NC-Si-CH2-Si-CH3 dimer configuration (strain ε = −1%); VASP (PBE, half hole); right-atom Si 2p core level shift 0.29 eV
HS–Si(O)–O–Si–NH2 surface dimer at +0.5% strain; r²SCAN ΔSCF with a full core hole; right-atom Si 2p core level shift 1.28 eV
NC–Si–Si–F dimers at +1% strain; r²SCAN ΔSCF with a full core hole; right-atom Si 2p core level shift 0.93 eV
Si(O)(O)–Si dimer terminated by H3CO (left) and F (right) at a strain of −1%; r²SCAN ΔSCF with a full core hole; right-atom Si 2p core level shift 1.16 eV
dimerized HS–Si(O)–S–Si–H surface; VASP (PBE, initial state); right-atom Si 2p core level shift 0.11 eV
F–Si–Si–Br dimers at +2% strain; VASP (PBE, half hole); right-atom Si 2p core level shift 0.58 eV
Si(O)–Si dimer with Cl bonded to the left atom and SH to the right; VASP (PBE, half hole); right-atom Si 2p core level shift 0.39 eV
Si–NH–Si dimer capped with H2N on the left and Br on the right and strained by +1.5%; r²SCAN ΔSCF with a full core hole; right-atom Si 2p core level shift 1.34 eV
−1.9%-strained surface with H2N–Si(NH)–Si–PH2 dimers; Quantum ESPRESSO (PBE, equivalent core); right-atom Si 2p core level shift 0.27 eV
+0.72%-strained surface with H3C–Si(O)–Si–NH2 dimers; Quantum ESPRESSO (PBE, equivalent core); right-atom Si 2p core level shift 0.46 eV
HO–Si–CH2–Si–PH2 dimers; r²SCAN ΔSCF with a full core hole; right-atom Si 2p core level shift 0.66 eV
F–Si(O)–CH2–Si–OH dimers; VASP (PBE, initial state); right-atom Si 2p core level shift 0.16 eV
Si(O)–Si dimer with F bonded to the left atom and SH to the right; r²SCAN ΔSCF with a full core hole; right-atom Si 2p core level shift 0.46 eV
H–Si(O)–O–Si–H dimers at +1% strain; VASP (PBE, initial state); right-atom Si 2p core level shift 0.40 eV
O-bridged dimer of H-terminated Si (left) and OCH3-terminated Si(O) (right); VASP (PBE, half hole); right-atom Si 2p core level shift 1.95 eV
H3C–Si(O)–O–Si–Cl surface dimer under +1% strain; VASP (PBE, initial state); right-atom Si 2p core level shift 1.10 eV